Computed values

compound; symmetry; system; theory; remark; result
Ti3Pd3Ge2Si; P-62m; -; DFT (LDA); doubtful: the average over energy may be far from the value at the Fermi level itself, and can even change the other way; density of states N(E) averaged over approximately EF ± 0.4 eV 0.676 states/eV per atom
La2Co5B4; Fmmm; -; r2SCAN+rVV10; -; density of states N(E) averaged over approximately EF ± 0.4 eV 0.427 states/eV per atom
HfB2; P-3m1; Sn substituting for Hf, 1 in 18; DFT-PBEsol; -; density of states N(E) averaged over approximately EF ± 0.4 eV 0.116 states/eV per atom
Mn3As; P21/m; -; DFT (r2SCAN); doubtful: the cells may be in different spin or electronic states, so their differences needn't come from the stated change; "density of states N(E) averaged over approximately EF ± 0.4 eV 0.458 states/eV per atom; degree of spin polarisation around EF -7.53 %"
BiPd12Zn3; P4/mmm, #123; neutral V_Zn defect (site 1 of 2), 32-atom supercell; DFT (r2SCAN); -; density of states N(E) averaged over approximately EF ± 0.4 eV 0.740 states/eV per atom
Ag3Pt; Pm-3m, #221; Fe_Ag defect, 4.17% Fe doping; hybrid DFT (HSE06); -; "density of states N(E) averaged over approximately EF ± 0.4 eV 0.217 states/eV per atom; degree of spin polarisation around EF -3.79 %; total spin moment ms of the cell 3.882 Bohr magnetons; maximum spin magnetic moment on a single atom 3.639 Bohr magnetons"
titanium monosulphide; P6_3/mmc, #194; N_S defect, substitution level 1/18; DFT (r2SCAN); -; density of states N(E) averaged over approximately EF ± 0.4 eV 0.625 states/eV per atom
Co2MgZr; Fm-3m, #225; neutral V_Mg defect, 32-atom supercell; DFT (r2SCAN); -; density of states N(E) averaged over approximately EF ± 0.4 eV 0.494 states/eV per atom
ScNbC2; P63/mmc; W substituting for Sc, 1 in 8; DFT-PBEsol; -; density of states N(E) averaged over approximately EF ± 0.4 eV 0.353 states/eV per atom
BaGaNiPd; R3m, #160; Zn_Pd defect, substitution level 1/8; DFT (r2SCAN); -; density of states N(E) averaged over approximately EF ± 0.4 eV 0.537 states/eV per atom
Ba3Cr2O9Zr; P-3m1, #164; neutral Li_i defect, 30-atom supercell; hybrid DFT (HSE06); -; "density of states N(E) averaged over approximately EF ± 0.4 eV 0.083 states/eV per atom; degree of spin polarisation around EF 100 %; total spin moment ms of the cell 9 Bohr magnetons; maximum spin magnetic moment on a single atom 2.248 Bohr magnetons"
As4BiLa5; R-3m, #166; -; SOGGA; -; density of states N(E) averaged over approximately EF ± 0.4 eV 0.226 states/eV per atom
MoIr3; P63/mmc; Mn substituting for Ir, 1 in 18; DFT-PBEsol; -; density of states N(E) averaged over approximately EF ± 0.4 eV 0.575 states/eV per atom
Ba2O6RuTi; I4/mmm, #139; neutral O_i defect, 30-atom supercell; BLYP; -; "density of states N(E) averaged over approximately EF ± 0.4 eV 0.280 states/eV per atom; degree of spin polarisation around EF -49.74 %; total spin moment ms of the cell 5.999 Bohr magnetons; maximum spin magnetic moment on a single atom 1.398 Bohr magnetons"
Ba3Ta4O12; Im-3m; Sb substituting for Ta, 1 in 8; HISS; -; density of states N(E) averaged over approximately EF ± 0.4 eV 0.077 states/eV per atom
Cu4La3P4; Immm, #71; neutral V_P defect (5-fold site), 33-atom supercell; r2SCAN+SOC; -; density of states N(E) averaged over approximately EF ± 0.4 eV 0.404 states/eV per atom